DFT results

compound; space group; system; method; remark; result
NaAlAsH; P63mc; uniaxially strained by -1% along [11-20]; PET-OMAD-S (machine-learned potential); -; "strain energy 0.508 meV/atom; uniaxial stress (tension positive) -0.855 GPa"
CaYRh2; Fm-3m; cell parameters taken from CaYPt2; PBEsol+DMFT; -; "highest long-lived on-site d-electron moment in the paramagnetic (PM) phase 0.042 Bohr magnetons; largest instantaneous d-shell moment m_inst 1.086 Bohr magnetons; quasiparticle mass renormalization 1.070"
AgZn2I5; P1; -; GGA-PBEsol; doubtful: it relaxed to a cell whose proportions differ from the given one's by over 8%; V/N 37 Å³ per atom
SrAgLiSi2; I-4m2; -; SevenNet-l3i5 (machine-learned potential); -; B_0 52 GPa
TaPtCuZn; F-43m; -; r²SCAN; without LO-TO splitting; highest phonon wavenumber at q = 0 (without LO–TO splitting) 174 1/cm
MgAl2GeN4; Pm; -; r²SCAN; -; "unit-cell parameter a 5.071 Å; b-axis lattice constant 3.131 Å; length of lattice vector c 5.568 Å; crystal density 3.887 g/cm^3; nearest-neighbor distance averaged over all atoms 1.868 Å; conventional unit-cell parameter β 90.04 degrees"
Sr3Sc2O6; I4/mmm; under biaxial strain of +2.4% in the (001) plane, other dimensions fixed; r²SCAN; -; average in-plane stress (tensile positive) 6.078 GPa
SiGeS2Se2; P21; -; BEEF-vdW; -; E_mix (ref. SiSSe and GeSSe, both P21/c) -1.401 meV/atom